| compound | system | functional | remark | result |
|---|---|---|---|---|
| Cu2O(100) with 5.6 bridging OH per nm² (a model of copper's native oxide) | reaction O-H* + RuO4 → O* and (RuO4·H)*, 1.43 nm² cell | optB88-vdW//r2SCAN+rVV10 | not checked against measurements; its electronic state is in doubt | final-state energy with products adsorbed, relative to reactants at infinite separation -1.01 eV |
| elementary step HCOOH* + * → HCO* + OH* on Rh(211) | - | r2SCAN+rVV10//rev-vdW-DF2 | not checked against measurements; the slab's lower magnetic state isn't used | energy of reaction with all species adsorbed separately -0.80 eV |
| elementary step RuOF* + * → RuO* + F* on Ru(0001) | - | RPBE//rev-vdW-DF2 | this method puts whole depositions too far uphill | energy of reaction with all species adsorbed separately 0.38 eV |
| reaction cyclo[CH(Si)CHCHCHCH]* → (Cp)* + Si* on Si-terminated NbSi2(10-12) | - | r2SCAN+rVV10//rev-vdW-DF2 | not checked against measurements | energy of reaction with all species adsorbed separately 0.17 eV |
| bare Cu(111) | reaction HfCp(NMe2)3 → C11H22HfN3* + H* (by C-H scission; HfCp(NMe2)3 = (cyclopentadienyl)tris(dimethylamido)hafnium) at a full inhibitor layer of benzenethiol (bound by PhSH → C6H5S* + ½ H2; 5.4 per nm²), less one molecule per cell,, 1.48 nm² cell | rev-vdW-DF2//r2SCAN+rVV10 | not checked against measurements; a product has no bond to the surface, and might desorb; a surface atom is drawn up, over an unknown barrier | final-state energy with products adsorbed, relative to reactants at infinite separation 0.95 eV |
| the reaction CH2CC* → CHCC* + H* on Ni-terminated δ-Ni2Si(100) (axes b < a < c) | - | r2SCAN+rVV10//rev-vdW-DF2 | not checked against measurements | energy of reaction with all species adsorbed separately 0.33 eV |
| amorphous SnO2 | reaction Sn-O + HF → Sn-F + H-O of one molecule with one Sn-O bond, mean over 3 typical bonds | rev-vdW-DF2 on r2SCAN+rVV10 geometries | the same calculation in r2SCAN+rVV10 missed its lab check on reaction energies; a learned potential made the glass; the search is unsure in glasses with a metal; many such bonds gave no path; at some sites the attacked bond doesn't fully break | reaction energy relative to the gas-phase molecule and the pristine glass (negative = exothermic) 0.72 eV |
| SiH2OC(CH3)(CHC(CH3)(O))* → acac* + SiH2* on Ir(211) | acac: acetylacetonate | r2SCAN+rVV10//rev-vdW-DF2 | not checked against measurements; a pose with a barely broken bond is lower | energy of reaction with all species adsorbed separately -0.18 eV |
| bare W(110) | reaction AlMe2(OiPr) → AlC4H10O* + CH3* (AlMe2(OiPr) = isopropoxodimethylaluminium) at a full inhibitor layer of acetylacetone (enol) (bound by Hacac → C5H7O2* + ½ H2; 2.7 per nm²), 1.48 nm² cell | optB88-vdW//r2SCAN+rVV10 | not checked against measurements | final-state energy with products adsorbed, relative to reactants at infinite separation 0.03 eV |
| the reaction CO* → C* + O* on Mo(110) precovered with 8.9 C per nm² | 1.12 nm² cell | optB88-vdW//rev-vdW-DF2 | not checked against measurements; the surface itself rearranges; the layer rearranges into a higher form than its reference, and a lower one may exist; the layer has a lower arrangement that the search missed; may include a further rebuilding of the surface | energy of reaction with all species adsorbed separately -1.70 eV |
| loss of one N atom from adsorbed CH2N to the surface, forming CH2* and N*, on Si-terminated CoSi2(111) | - | rev-vdW-DF2 | not checked against measurements; the surface itself rearranges | energy of reaction with all species adsorbed separately 0.74 eV |
| decomposition of chemisorbed or physisorbed Al(CH3)2Cl2 to surface-bound Al(CH3)2Cl and Cl on Al/Co-terminated CoAl(110) | - | RPBE//rev-vdW-DF2 | this method puts whole depositions too far uphill; a bond is so stretched that an adsorbate may be little more than its pieces; a pose with a barely broken bond is lower | energy of reaction with all species adsorbed separately -0.02 eV |
| amorphous SiO2 with 4.1 OH/nm² | reaction [C2H3O2]* + Mo(NtBu)2(NMe2)2 → NMe2* + [C2H3O2]Mo(NtBu)2(NMe2) (Mo(NtBu)2(NMe2)2 = bis(tert-butylimido)bis(dimethylamido)molybdenum) at a full inhibitor layer of acetic acid (bound by AcOH + OH* → C2H3O2* + H2O; 3.4 per nm²), less one molecule per cell,, 1.45 nm² cell | HSE06-D3(BJ)//r2SCAN+rVV10 | not checked against measurements; one patch of a glass that a learned potential made; the separated products may be too high; the slab has a lower form | reaction energy from the separated reactants to the separated products 0.05 eV |
| a-SiCN:H with 21 at.% H (modeled as Si46N32C26H28) | reaction Si-H + HF → Si-F + H2 of one molecule with one Si-H bond, at one 1.49 Å bond picked as typical, with the attacked Si bonded to H at 1.49, N at 1.87, C at 1.88 and C at 1.98 Å, and the leaving H to 1 Si | PBE0-D3(BJ) on r2SCAN+rVV10 geometries | the same calculation in r2SCAN+rVV10 missed its lab check on reaction energies; the glass is a bond-switching model; this glass's gap and easiest reactions may be those of defects | energy of reaction (referenced to the free gas and pristine glass, with the byproduct desorbed to the gas phase, negative when favorable) -1.32 eV |
| β-Si3N4(0001) bearing 6.0 NH2 groups and 6.0 NH groups per nm² | reaction N-SiH2Cl* + N2H4 → N-SiH2(NHNH2)* + HCl (co-reactant's ligand exchange; following N-H* + SiH2Cl2 → N-SiH2Cl* + HCl; the grafted Si is bonded to one NH of the surface), 1.50 nm² cell | HSE06-D3(BJ)//r2SCAN+rVV10 | not checked against measurements; other bonds change too | reaction energy from separated reactants to separated products 0.53 eV; reaction energy excluding product desorption (separated reactants to adsorbed products) -0.58 eV; desorption energy of the gas-phase product 1.11 eV |
| a-Si2N2O (NH2: 1.7 nm⁻², OH: 3.4 nm⁻², NH: 3.4 nm⁻²) | reaction N-H* + PCl3 → N-PCl2* + HCl, 1.18 nm² cell | r2SCAN+rVV10 | not checked against measurements; its edge-sharing tetrahedra may be unusually reactive; one patch of a glass that a learned potential made; the slab has a lower form | reaction energy from the separated reactants to the separated products -0.21 eV |